{"compound": "pristine TiN(100)", "system": "dicarbonyl(cyclopentadienyl)(ethyl)ruthenium adsorbed on a full inhibitor layer of aniline (bound by aniline → C6H6N* + ½ H2; 4.5 per nm²), supercell area 1.78 nm², p_gas = 10 Pa", "method": "transition-state theory on r2SCAN+rVV10", "remark": "not checked against measurements; with estimated vibrations", "log10(equilibrium coverage) of the molecularly adsorbed species at 250 °C, as a fraction of sites and with reactions neglected": -10.1}
{"compound": "OH-terminated amorphous Ta₂O₅ (4.7 OH nm⁻²)", "system": "reaction Mo(MeCp)(CO)2(NO) → Mo(CO)2(NO)* + MeCp* (Mo(MeCp)(CO)2(NO) = dicarbonyl(methylcyclopentadienyl)(nitrosyl)molybdenum), slab cell with a surface area of 1.27 nm²", "method": "HSE06-D3(BJ)//r2SCAN+rVV10", "remark": "not checked against measurements; one patch of a glass that a learned potential made; the slab has a lower form", "adsorbed-product state energy with respect to the isolated reactants (with annealing of the surface) [eV]": -0.47}
{"compound": "bare Ru(0001)", "system": "reaction [C3H5O]* + Ru(tmm)(CO)3 → [C3H5O]Ru(tmm)(CO)2* + CO (Ru(tmm)(CO)3 = tricarbonyl(trimethylenemethane)ruthenium) at a full inhibitor layer of acetone (bound by acetone → C3H5O* + ½ H2; 4.4 per nm²), less one molecule per cell,, 1.57 nm² cell", "method": "r2SCAN+rVV10", "remark": "not checked against measurements; a product has no bond to the surface, and might desorb", "reaction energy from the separated reactants to the adsorbed products [eV]": -0.27, "net reaction energy with reactants and products at infinite separation [eV]": 1.26}
{"compound": "amorphous HfO2 with 6.7 OH per nm²", "system": "reaction Hf(NMe2)4 → HfC8H24N4(H)* (in which the surface's O-H bond parts, with what it took from the surface in brackets; Hf(NMe2)4 = tetrakis(dimethylamido)hafnium) at a full inhibitor layer of butyltrihydroxysilane (bound by Si(nBu)(OH)3 + OH* → SiC4H11O3* + H2O; 4.2 per nm²), 1.19 nm² cell, gas at 10 Pa", "method": "transition-state theory on rev-vdW-DF2//r2SCAN+rVV10", "remark": "not checked against measurements; from a constrained structure, not a true saddle; one patch of a glass that a learned potential made; the product can fall back, so it assumes a further step that takes 1 s; the reference layer relaxed to a lower form; the top may be a constrained point on the way into the layer; with estimated vibrations", "log10(net TOF / s⁻¹) at 150 °C, without competing reactions": -15.3, "log10(net TOF / s⁻¹) at 250 °C, without competing reactions": -15.7, "log10(net TOF / s⁻¹) at 350 °C, without competing reactions": -16.5}
{"compound": "amorphous SiO₂ with 4.1 OH per nm² after the reaction O-H* + Mo(PhEt)2 → O-Mo(PhEt)(PhEt·H)*", "system": "reaction Mo(PhEt)(PhEt·H)* + H2 → Mo(PhEt·H)(H2)* + PhEt (with the co-reactant's H-H bond parted), supercell area 1.45 nm², p_gas = 10 Pa", "method": "transition-state theory on HSE06-D3(BJ)//r2SCAN+rVV10", "remark": "not checked against measurements; a lower path may exist; a structure isn't fully relaxed; one patch of a glass that a learned potential made; the adsorbed product is no minimum; the precursor's own reaction is doubtful; the slab has a lower form", "log10(net TOF / s⁻¹) at 450 °C, without competing reactions": -6.3}
{"compound": "bare W(110) surface", "system": "reaction [C4H9S]* + HfI4 → I* + [C4H9S]HfI3 at a full inhibitor layer of butanethiol (bound by BuSH → C4H9S* + ½ H2; 6.1 per nm²), slab cell with a surface area of 1.48 nm²", "method": "r2SCAN+rVV10", "remark": "not checked against measurements; an inhibitor lifts off the surface, over an unknown barrier; from a constrained structure, not a true saddle", "apparent activation energy relative to the separated reactants [eV]": 3.41, "ETS − EIS, with the adsorbed state as initial state (IS) [eV]": 3.85}
{"compound": "Ge(100)-(2×1), with one H on each dimer atom", "system": "reaction Ge-H* + Hf(NMe2)4 → Ge-NMe2* + HfH(NMe2)3 (Hf(NMe2)4 = tetrakis(dimethylamido)hafnium), 1.28 nm² cell", "method": "rev-vdW-DF2//r2SCAN+rVV10", "remark": "r2SCAN+rVV10 missed its lab check on barriers; a lower path may exist", "ETS − EIS, with the adsorbed state as initial state (IS) [eV]": 1.02, "apparent activation energy relative to the separated reactants [eV]": 0.42}
{"compound": "OH-terminated amorphous Al₂O₃ (7.2 OH nm⁻²)", "system": "reaction MoF6 → MoF5* + F* at a full inhibitor layer of butylphosphonic acid (bound by BuPO3H2 + OH* → PC4H10O3* + H2O; 5.4 per nm²), less one molecule per cell,, supercell area 1.11 nm², p_gas = 10 Pa", "method": "transition-state theory on HSE06-D3(BJ)//r2SCAN+rVV10", "remark": "not checked against measurements; a higher saddle may lie on the way; an unconfirmed saddle; one patch of a glass that a learned potential made; the reference layer relaxed to a lower form; the slab has a lower form; with estimated vibrations", "log10 of the forward rate constant from the adsorbed state (s⁻¹) at 400 °C": 0.8}
{"compound": "hydroxyl-covered wurtzite ZnO(0001) (bridging OH coverage 5.6 nm⁻²)", "system": "HfCl4 adsorbed on a full inhibitor layer of butanethiol (bound by BuSH + OH* → C4H9S* + H2O; 5.5 per nm²), slab cell with a surface area of 1.44 nm²", "method": "r2SCAN+rVV10", "remark": "the polar slab has an unscreened field", "shortest distance from the molecule's Hf to an inhibitor's H [Å]": 2.90, "vertical position of the precursor's Hf atom relative to the topmost non-hydrogen atom of the unperturbed layer, positive above [Å]": 3.1, "sum of the Bader net atomic charges over the adsorbed molecule [e]": 0.00}
{"compound": "bare Rh(111) surface", "system": "reaction [C6H6N]* + MoO2Cl2 → Cl* + [C6H6N]MoO2Cl at a full inhibitor layer of aniline (bound by aniline → C6H6N* + ½ H2; 3.0 per nm²), slab cell with a surface area of 0.99 nm²", "method": "rev-vdW-DF2//r2SCAN+rVV10", "remark": "not checked against measurements; an unconfirmed saddle; its electronic state is in doubt; r2SCAN+rVV10's magnetism here may be an artefact", "apparent activation energy relative to the separated reactants [eV]": 0.06, "ETS − EIS, with the adsorbed state as initial state (IS) [eV]": 0.93}
{"compound": "bare Mo(110) surface", "system": "reaction Ta(NtBu)(NMe2)3 → C10H26N4Ta* + H* (by C-H scission; Ta(NtBu)(NMe2)3 = (tert-butylimido)tris(dimethylamido)tantalum) at a full inhibitor layer of butanethiol (bound by BuSH → C4H9S* + ½ H2; 5.9 per nm²), less one molecule per cell,, supercell area 1.54 nm², p_gas = 10 Pa", "method": "transition-state theory on rev-vdW-DF2//r2SCAN+rVV10", "remark": "not checked against measurements; from a constrained structure, not a true saddle; its electronic state is in doubt; with estimated vibrations", "Arrhenius activation energy of the reaction from the adsorbed state at 250 °C [eV]": 3.61, "log10 of the forward rate constant from the adsorbed state (s⁻¹) at 250 °C": -25.1}
{"compound": "uncovered cubic TaN(100) in a distorted form", "system": "reaction HfCp(OMe)3 → C8H13HfO3* + H* (by C-H scission, on the surface's metal atoms; HfCp(OMe)3 = (cyclopentadienyl)trimethoxohafnium), supercell area 1.54 nm², p_gas = 10 Pa", "method": "transition-state theory on rev-vdW-DF2//r2SCAN+rVV10", "remark": "this method missed its lab check on sticking probabilities; a structure isn't fully relaxed; assumes that the H is carried off; its electronic state is in doubt; the ideal slab's distortion is peculiar to this cell; with estimated vibrations", "log10(net TOF / s⁻¹) at 150 °C, without competing reactions": -0.8, "log10(net TOF / s⁻¹) at 250 °C, without competing reactions": 1.8, "log10(net TOF / s⁻¹) at 350 °C, without competing reactions": 3.4, "log10(net TOF / s⁻¹) at 450 °C, without competing reactions": 4.0}
{"compound": "hydroxylated monoclinic ZrO2(-111), with 4.5 bridging OH per nm², carrying the product of O-H* + MoCp2H2 → O-MoH2(C5H5)* + CpH", "system": "reaction MoH2(C5H5)* + H2 → MoH3* + CpH, 1.33 nm² cell, gas at 10 Pa", "method": "transition-state theory on HSE06-D3(BJ)//r2SCAN+rVV10", "remark": "not checked against measurements; its electronic state is in doubt; the saddle covers only part of the step", "log10(net TOF / s⁻¹) at 150 °C, without competing reactions": -12.8, "log10(net TOF / s⁻¹) at 250 °C, without competing reactions": -9.0, "log10(net TOF / s⁻¹) at 350 °C, without competing reactions": -6.4, "log10(net TOF / s⁻¹) at 450 °C, without competing reactions": -4.5}
{"compound": "rutile SnO₂(110) bearing 4.7 on-top (terminal) OH and 4.7 bridging OH per square nanometre", "system": "reaction O-H* + MoO2Cl2 → O-MoOCl2(OH)*, slab cell with a surface area of 1.29 nm²", "method": "HSE06-D3(BJ)//r2SCAN+rVV10", "remark": "not checked against measurements; other bonds change too; sensitive to the slab's thickness; the product is barely a minimum", "reaction energy from the separated reactants to the adsorbed products [eV]": -1.00}
{"compound": "amorphous RuO₂ film on Ru(0001) bearing 3.8 OH/nm² (model of the native oxide on Ru)", "system": "reaction [C5H7O2]* + Ru(EtCp)2 → EtCp* + [C5H7O2]Ru(EtCp)* (Ru(EtCp)2 = bis(ethylcyclopentadienyl)ruthenium) at a full inhibitor layer of acetylacetone (enol) (bound by Hacac + OH* → C5H7O2* + H2O; 2.5 per nm²), less one molecule per cell,, slab cell with a surface area of 1.57 nm²", "method": "r2SCAN+rVV10", "remark": "not checked against measurements; from a constrained structure, not a true saddle; its electronic state is in doubt; one patch of a glass that a learned potential made", "apparent activation energy relative to the separated reactants [eV]": 2.70, "ETS − EIS, with the adsorbed state as initial state (IS) [eV]": 3.99}
{"compound": "w-CoO(0001) with a bridging OH density of 5.7 × 10¹⁴ cm⁻² (Co native oxide model)", "system": "reaction Ru(EtCp)2 → C14H17Ru* + H* (by C-H scission, and then H2O leaves to the gas; Ru(EtCp)2 = bis(ethylcyclopentadienyl)ruthenium) at a full inhibitor layer of (dimethylamino)trimethylsilane (bound by SiMe3(NMe2) + H* → SiC3H9* + C2H7N; 2.8 per nm²), less one molecule per cell,, slab cell with a surface area of 1.40 nm²", "method": "r2SCAN+rVV10", "q_Bader of the reacting Co atom at the transition state [e]": 1.22, "q_Bader of the reacting O atom at the transition state [e]": -1.23, "q_Bader of the reacting C atom at the transition state [e]": -0.43, "q_Bader of the reacting H atom at the transition state [e]": 0.47}
{"compound": "adsorbate-free (010) face of NiSi (Miller indices referred to the Pnma cell with b shortest)", "system": "reaction Ru(EtCp)2 → C14H17Ru* + H* (by C-H scission; Ru(EtCp)2 = bis(ethylcyclopentadienyl)ruthenium) at a full inhibitor layer of butanethiol (bound by BuSH → C4H9S* + H*; 4.4 per nm²), supercell area 1.13 nm², p_gas = 10 Pa", "method": "transition-state theory on optB88-vdW//r2SCAN+rVV10", "remark": "not checked against measurements; a surface atom is drawn up, over an unknown barrier; from a constrained structure, not a true saddle; the final products' energy is unknown; the slab has a lower form; with estimated vibrations", "log10(net TOF / s⁻¹) at 150 °C, without competing reactions": -36.5, "log10(net TOF / s⁻¹) at 250 °C, without competing reactions": -29.8, "log10(net TOF / s⁻¹) at 350 °C, without competing reactions": -25.2}
{"compound": "OH-terminated amorphous TiO₂ (4.1 OH nm⁻²)", "system": "reaction Mo(C6H6)2 → Mo(C6H6)* + C6H6, slab cell with a surface area of 1.46 nm²", "method": "HSE06-D3(BJ)//r2SCAN+rVV10", "remark": "not checked against measurements; a structure isn't fully relaxed; one patch of a glass that a learned potential made", "net reaction energy with reactants and products at infinite separation [eV]": -0.03}
{"compound": "OH- and H-passivated Si(100)-(2×1) with one of each on every dimer and the OH groups lined up on a single side of the row", "system": "reaction Ru(tmm)(CO)3 → Ru(tmm)(CO)2* + CO (Ru(tmm)(CO)3 = tricarbonyl(trimethylenemethane)ruthenium) at a full inhibitor layer of (dimethylamino)trimethylsilane (bound by SiMe3(NMe2) + H* → SiC3H9* + C2H7N; 3.4 per nm²), less one molecule per cell,, supercell area 1.18 nm², p_gas = 10 Pa", "method": "transition-state theory on r2SCAN+rVV10", "remark": "not checked against measurements; from a constrained structure, not a true saddle; with estimated vibrations", "log10(net TOF / s⁻¹) at 150 °C, without competing reactions": -16.1, "log10(net TOF / s⁻¹) at 250 °C, without competing reactions": -13.1, "log10(net TOF / s⁻¹) at 350 °C, without competing reactions": -11.0}
{"compound": "bare Cu(111)", "system": "reaction [C2H3O2]* + Ru(chd)(CO)3 → [C2H3O2]Ru(chd)(CO)2* + CO (Ru(chd)(CO)3 = tricarbonyl(1,3-cyclohexadiene)ruthenium) at a full inhibitor layer of acetic acid (bound by AcOH → C2H3O2* + ½ H2; 6.7 per nm²), less one molecule per cell,, 1.48 nm² cell, gas at 10 Pa", "method": "transition-state theory on rev-vdW-DF2//r2SCAN+rVV10", "remark": "not checked against measurements; an unconfirmed saddle; with estimated vibrations", "log10(net TOF / s⁻¹) at 150 °C, without competing reactions": -20.0, "log10(net TOF / s⁻¹) at 250 °C, without competing reactions": -16.5, "log10(net TOF / s⁻¹) at 350 °C, without competing reactions": -14.1}
{"compound": "AlN(0001), with NH2 on three in four of the top Al atoms and NH3 on the rest, carrying the product of N-H* + MoCp2H2 → N-MoH2(C5H5)* + CpH", "system": "H2 adsorbed, slab cell with a surface area of 1.00 nm²", "method": "transition-state theory on HSE06-D3(BJ)//r2SCAN+rVV10", "remark": "not checked against measurements; the polar slab has an unscreened field; the precursor's own reaction is doubtful", "activation energy for molecular desorption from the Arrhenius equation at 250 °C [eV]": 0.01, "log10 of the first-order rate constant for molecular desorption in s⁻¹ at 150 °C": 12.8, "log10 of the first-order rate constant for molecular desorption in s⁻¹ at 250 °C": 12.9, "log10 of the first-order rate constant for molecular desorption in s⁻¹ at 350 °C": 12.9, "log10 of the first-order rate constant for molecular desorption in s⁻¹ at 450 °C": 12.9}
{"compound": "amorphous MoO₃ with 4.1 OH/nm² (model of the native oxide on Mo)", "system": "reaction O-H* + Hf(NMe2)4 → O-Hf(NMe2)3* + HNMe2 (Hf(NMe2)4 = tetrakis(dimethylamido)hafnium) at a full inhibitor layer of 3-hexyne (bound by hexyne + H* → C6H11*; 2.7 per nm²), less one molecule per cell,, supercell area 1.46 nm², p_gas = 10 Pa", "method": "transition-state theory on rev-vdW-DF2//r2SCAN+rVV10", "remark": "not checked against measurements; a surface atom is drawn up, over an unknown barrier; from a constrained structure, not a true saddle; one patch of a glass that a learned potential made; with estimated vibrations", "log10 of the reverse rate constant in s⁻¹ at 250 °C": 7.6, "log10 of the reaction probability at 250 °C": 0.0}
{"compound": "bare Co(0001) versus amorphous Si₃N₄ with surface densities of 4.3 nm⁻² NH₂ and 4.3 nm⁻² NH", "system": "initial uptake of tris(acetylacetonato)ruthenium with no inhibitor, P_prec = 10 Pa", "method": "transition-state theory on r2SCAN+rVV10 (no better than guessing on published processes)", "remark": "this method missed its lab check on sticking probabilities; first steps on ideal surfaces, not a film's selectivity; one patch of a glass that a learned potential made; the slab has a lower form; this approach missed its lab check on selectivity; uptake on Co(0001) may be too high", "log10 of the relative uptake rate on Co(0001) versus Si₃N₄ at 150 °C": 14.2, "log10 of the relative uptake rate on Co(0001) versus Si₃N₄ at 250 °C": 13.0, "log10 of the relative uptake rate on Co(0001) versus Si₃N₄ at 350 °C": 12.1}
{"compound": "β-Si3N4(0001) with 6.0 OH and 6.0 NH per nm², carrying the product of O-H* + Mo(C6H6)2 → O-Mo(C6H6)(C6H6·H)*", "system": "H2 adsorbed, slab cell with a surface area of 1.50 nm²", "method": "rev-vdW-DF2//r2SCAN+rVV10", "remark": "not checked against measurements; the slab has a lower form", "E_ads of the molecule (negative = bound) [eV]": -0.08}
{"compound": "amorphous WO₃ with 4.1 × 10¹⁴ OH/cm² (model of W native oxide)", "system": "reaction O-[C5H13O2Si]* + HfCl4 → O-HfCl3* + [C5H13O2Si]Cl at a full inhibitor layer of trimethoxy(propyl)silane (bound by Si(nPr)(OMe)3 + H* → SiC5H13O2* + CH4O; 2.0 per nm²), supercell area 1.46 nm², p_gas = 10 Pa", "method": "transition-state theory on rev-vdW-DF2//r2SCAN+rVV10", "remark": "not checked against measurements; from a constrained structure, not a true saddle; one patch of a glass that a learned potential made; the separated products may be too high; with estimated vibrations", "log10(net TOF / s⁻¹) at 150 °C, without competing reactions": -21.9, "log10(net TOF / s⁻¹) at 250 °C, without competing reactions": -17.8, "log10(net TOF / s⁻¹) at 350 °C, without competing reactions": -15.0}